According to r²SCAN-L, a neutral Zr monovacancy (V_Zr) (site 1 of 2) in Zr2TiMo3N6 (space group P312) (36-atom cell) has a DOS near E_F (about ±0.4 eV) of 0.386 states/eV per atom.